DFT results

Ag2ZnSnSeS3 [Cm], (010) surface by DFT (r2SCAN) -> specific surface energy 0.4 J/m²
Mn2SiO4 olivine, Va_O^0 defect by DFT (r2SCAN) -> total magnetic moment change ΔM upon vacancy formation 0.00 Bohr magnetons